First-principles data

A neutral Ru vacancy (VRu) (next to 3 Ga and 5 Ti) in trigonal Ti$_2$Ru$_3$Ga (P-3m1, #164) (36-atom supercell, elemental reference states) was studied in r²SCAN, where its defect formation energy equals 2.38 eV. Within r²SCAN+SOC, a neutral Ti-on-W antisite (TiW) (site 1 of 3) in orthorhombic TiTa$_6$W$_5$ (Immm, #71) (supercell size: 24 atoms) is found to have a DOS near E$_F$ (about ±0.4 eV) of 0.930 states/eV per atom. the tetragonal SrCo$_2$Sb$_2$ (100) surface (I4/mmm, #139) (d$_{slab}$ = 8.6 Å) was studied in HSE06 (remark: doubtful: it includes the strain energy of another functional's geometry), where its surface formation energy equals 0.34 J/m2. the tetragonal Ag$_8$As (100) surface (I4/mmm, #139) (d$_{slab}$ = 8.7 Å) was studied in r²SCAN, where its DOS near E$_F$ (about ±0.2 eV) equals 0.337 states/eV per atom.